First-principles data

* Ba2Sn2Bi (Cmmm): r2SCAN+rVV10 mean atomic volume 36.2 Å³/atom
* LaAgGa2 (Cmcm): r²SCAN mean atomic volume 21.4 Å³/atom